{"formula": "ordered Zr0.75Ti0.25As", "sg": "P3m1", "case": "neutral As-site vacancy (site 1 of 4), 32-site supercell", "xc": "HSE", "density of states within about 0.4 eV of the Fermi level [states/eV per atom]": 0.371}
{"formula": "Sc2NiAl8", "sg": "P4/mmm", "xc": "HSE12", "density of states within about 0.4 eV of the Fermi level [states/eV per atom]": 0.248}
{"formula": "NdIrInGa4", "sg": "P4/mmm", "xc": "GGA-PBEsol", "density of states within about 0.4 eV of the Fermi level [states/eV per atom]": 1.003, "spin polarisation near the Fermi level [%]": 67.69, "largest spin moment on one atom [μB]": 2.996}
{"formula": "D019 MoIr3", "case": "Lu on the Mo site, 1 of 6 replaced", "xc": "vdW-DF-C09", "density of states within about 0.4 eV of the Fermi level [states/eV per atom]": 0.555}
{"formula": "PtIn2", "sg": "Fm-3m", "case": "Cd on the Pt site, dopant: Cd, 12.5%", "xc": "LDA (VWN)", "density of states within about 0.4 eV of the Fermi level [states/eV per atom]": 0.421}
{"formula": "BaAg2Ge2", "sg": "Fmmm", "xc": "r²SCAN", "density of states within about 0.4 eV of the Fermi level [states/eV per atom]": 0.365, "shear modulus (Hill average) [GPa]": 35.18, "Young's modulus (Hill average) [GPa]": 89.21, "Poisson's ratio (Hill average)": 0.268, "longitudinal speed of sound in a polycrystal [km/s]": 3.925, "transverse speed of sound in a polycrystal [km/s]": 2.211}
{"formula": "Hf4O3N2", "sg": "C2/m", "xc": "r²SCAN", "density of states within about 0.4 eV of the Fermi level [states/eV per atom]": 0.219, "energy of mixing from Hf4O5 and Hf4N5 in the I4/m structure [meV/atom]": -119.0}
{"formula": "Ba2Ag4InSn3", "sg": "C222", "xc": "HISS", "density of states within about 0.4 eV of the Fermi level [states/eV per atom]": 0.425}
{"formula": "Zr2Rh25", "sg": "R-3m", "case": "far configuration", "xc": "LAK", "density of states within about 0.4 eV of the Fermi level [states/eV per atom]": 1.217}
{"formula": "NbPd5Ag2", "sg": "I4/mmm", "case": "In on the Pd site (next to 4 Ag, 2 Nb and 6 Pd), 1 of 20 replaced", "xc": "HSE", "density of states within about 0.4 eV of the Fermi level [states/eV per atom]": 0.352}
{"formula": "uranium trialuminide (UAl3)", "sg": "Pm-3m", "case": "neutral H interstitial, 32-site supercell", "xc": "GGA-PBEsol", "density of states within about 0.4 eV of the Fermi level [states/eV per atom]": 1.355, "net spin moment of the cell [μB]": 0.000, "largest spin moment on one atom [μB]": 1.878}
{"formula": "LiBa2RuO6", "sg": "Fm-3m", "xc": "MS0", "density of states within about 0.4 eV of the Fermi level [states/eV per atom]": 0.389, "spin polarisation near the Fermi level [%]": 71.09, "largest spin moment on one atom [μB]": 0.686}
{"formula": "cubic perovskite strontium ferrate(IV)", "sg": "Pm-3m", "xc": "r²SCAN", "density of states within about 0.4 eV of the Fermi level [states/eV per atom]": 0.166, "spin polarisation near the Fermi level [%]": 9.66, "largest spin moment on one atom [μB]": 3.279, "experiment": "ordered moment 2.7 μB (cubic perovskite, for Fe, 77 K, stoichiometric, helical order)"}
{"formula": "TaMo2", "sg": "P-3m1", "xc": "GGA-PBEsol", "density of states within about 0.4 eV of the Fermi level [states/eV per atom]": 0.552}
{"formula": "PtNi5Se8", "sg": "I-4m2", "case": "neutral Ni-site vacancy (6-fold site), 28-site supercell", "xc": "LDA", "density of states within about 0.4 eV of the Fermi level [states/eV per atom]": 0.648}
{"formula": "CaAg2GaS4", "sg": "I-42m", "case": "P substituting for S, 1 in 16", "xc": "HSE", "density of states within about 0.4 eV of the Fermi level [states/eV per atom]": 0.159}
{"formula": "strontium iron niobate (Sr2FeNbO6)", "sg": "Fm-3m", "xc": "optPBE-vdW", "density of states within about 0.4 eV of the Fermi level [states/eV per atom]": 0.221, "spin polarisation near the Fermi level [%]": -4.82, "largest spin moment on one atom [μB]": 3.851}
{"formula": "CaLa5Au6", "sg": "C2/m", "case": "neutral native Ca interstitial, 24-site supercell", "xc": "HSE", "density of states within about 0.4 eV of the Fermi level [states/eV per atom]": 0.627}
{"formula": "WMo5Co7", "sg": "R3m", "case": "Hf on the W site, 1 of 4 replaced", "xc": "r²SCAN", "density of states within about 0.4 eV of the Fermi level [states/eV per atom]": 1.062, "spin polarisation near the Fermi level [%]": -21.17, "net spin moment of the cell [μB]": 45.92, "largest spin moment on one atom [μB]": 1.859}
{"formula": "Nb2Te", "sg": "P4/nmm", "case": "S on the Te site, 1 of 8 replaced", "xc": "r²SCAN+D3(BJ)", "density of states within about 0.4 eV of the Fermi level [states/eV per atom]": 0.592}
{"formula": "VAu3", "sg": "Pmmn", "case": "Ta on the vanadium site, 1 of 8 replaced", "xc": "TM", "density of states within about 0.4 eV of the Fermi level [states/eV per atom]": 0.732, "spin polarisation near the Fermi level [%]": 11.32, "net spin moment of the cell [μB]": 2.042, "largest spin moment on one atom [μB]": 2.087}
{"formula": "Cu3Sn", "sg": "P63/mmc", "xc": "LDA", "density of states within about 0.4 eV of the Fermi level [states/eV per atom]": 0.262}
{"formula": "Fe7GaAl4", "sg": "P-3m1", "xc": "mBEEF", "density of states within about 0.4 eV of the Fermi level [states/eV per atom]": 0.614, "spin polarisation near the Fermi level [%]": -34.70, "largest spin moment on one atom [μB]": 2.458}
{"formula": "Ca3In12Sn", "sg": "P4/mmm", "xc": "HISS", "density of states within about 0.4 eV of the Fermi level [states/eV per atom]": 0.405}